First-principles data

At the r2SCAN+rVV10 level, KPdIO6 in P312 shows a magnetic moment per atom of 0.00 Bohr magnetons per atom.
At the r²SCAN level, Li$_3$Sn in Fm$\bar{3}$m, cubic shows a ρ(300 K) of 14.4 uOhm cm.
At the rev-vdW-DF2 level, PbMgSe$_2$ in P3m1, trigonal shows a magnetic moment per atom of 0.00 Bohr magnetons per atom.
According to HSE06, GdIrH$_6$ in F$\bar{4}$3m, cubic has a site magnetic moment (max.) of 6.94 μB, a volume magnetization μ$_{0M}$ of 0.98 T and a FM stabilisation energy against the most favourable competing order of 1 meV per magnetic atom.